Calculated properties

Within DFT-PBEsol, Ge1 O8 Si2 Zr1 (space group C2/m) is found to have a hole conductivity effective mass (directional harmonic mean) of 1.496 mₑ.